Computed values

## (110)-oriented IrCo2Ni surface (space group Pmmm), 6.3 Å thin film
GGA-PBE results
remark: not the ground state
avg. NN distance r_NN: 2.494 angstrom
slab thickness between the outermost nuclei: 4.188 angstrom
minimum atomic pair distance r_min: 2.455 angstrom

## (110)-oriented zincblende aluminium phosphide surface (space group F-43m), 11.6 Å thin film
r²SCAN results
avg. NN distance r_NN: 2.338 angstrom
slab thickness between the outermost nuclei: 10.02 angstrom
minimum atomic pair distance r_min: 2.310 angstrom

## (010)-oriented TiNbO4 surface (space group Cmmm), 6.8 Å thin film
GGA-PBE results
avg. NN distance r_NN: 1.924 angstrom
slab thickness between the outermost nuclei: 6.244 angstrom
minimum atomic pair distance r_min: 1.871 angstrom

## (11-20)-oriented KTiPBr surface (space group R3m), 3.8 Å thin film
GGA-PBEsol results
avg. NN distance r_NN: 2.622 angstrom
slab thickness between the outermost nuclei: 2.729 angstrom
minimum atomic pair distance r_min: 2.354 angstrom

## (11-20)-oriented AgGaSbCl surface (space group R3m), 6.5 Å thin film
GGA-PBE results
avg. NN distance r_NN: 2.518 angstrom
slab thickness between the outermost nuclei: 5.089 angstrom
minimum atomic pair distance r_min: 2.323 angstrom

## (010)-oriented Ge4S2SeTe surface (space group Cm), 7.9 Å thin film
GGA-PBEsol results
avg. NN distance r_NN: 2.510 angstrom
slab thickness between the outermost nuclei: 6.403 angstrom
minimum atomic pair distance r_min: 2.382 angstrom

## Hf2ZrSe4Te2 (space group C2/m), two-dimensional crystal, 2 monolayers
PBE+D3(BJ) results
avg. NN distance r_NN: 2.710 angstrom
separation of the outermost nuclei along the surface normal: 9.989 angstrom
average spacing between adjacent layers: 6.333 angstrom

## (100)-oriented Au3In surface (space group Pmmn), 7.0 Å thin film
DFT-LDA results
avg. NN distance r_NN: 2.895 angstrom
slab thickness between the outermost nuclei: 4.982 angstrom
minimum atomic pair distance r_min: 2.869 angstrom

## SrRuO3 (space group Pnma), (001) surface, 11.2 Å film
GGA-PBE results
avg. NN distance r_NN: 2.064 angstrom
slab thickness between the outermost nuclei: 10.48 angstrom
minimum atomic pair distance r_min: 1.842 angstrom

## (101)-oriented tetragonal platinum monosulfide surface, 6.0 Å thin film
r²SCAN results
avg. NN distance r_NN: 2.277 angstrom
slab thickness between the outermost nuclei: 4.353 angstrom
minimum atomic pair distance r_min: 2.262 angstrom

## (10-10)-oriented Sn3SeTe2 surface (space group P-3m1), 3.8 Å thin film
GGA-PBEsol results
avg. NN distance r_NN: 2.849 angstrom
slab thickness between the outermost nuclei: 2.172 angstrom
minimum atomic pair distance r_min: 2.795 angstrom

## Li2SnF6 (lithium hexafluorostannate) (space group P-31m), (10-10) surface plane, 8.7 Å thin film
r²SCAN results
avg. NN distance r_NN: 1.941 angstrom
slab thickness between the outermost nuclei: 7.076 angstrom
minimum atomic pair distance r_min: 1.874 angstrom

## (11-20)-oriented TiNbRu4Al2 surface (space group R-3m), 10.7 Å thin film
GGA-PBEsol results
avg. NN distance r_NN: 2.563 angstrom
slab thickness between the outermost nuclei: 8.725 angstrom
minimum atomic pair distance r_min: 2.502 angstrom

## C (carbon) (space group Fmmm), two-dimensional crystal, 2 monolayers
rev-vdW-DF2 results
avg. NN distance r_NN: 1.423 angstrom
separation of the outermost nuclei along the surface normal: 3.352 angstrom
average spacing between adjacent layers: 3.352 angstrom

## (100)-oriented BaCoFeAs2 surface (space group I-4m2), 5.8 Å thin film
GGA-PBEsol results
remark: doubtful
avg. NN distance r_NN: 2.469 angstrom
slab thickness between the outermost nuclei: 4.397 angstrom
minimum atomic pair distance r_min: 2.215 angstrom

## AlGa2Se2S, two-dimensional crystal
GGA-PBE results
avg. NN distance r_NN: 2.413 angstrom
separation of the outermost nuclei along the surface normal: 4.979 angstrom
cell parameter a: 3.748 angstrom
unit-cell edge length b: 19.45 angstrom
average distance d_avg from Ga to the 4 nearest atoms: 2.465 angstrom
average distance d_avg from Al to the 4 nearest atoms: 2.466 angstrom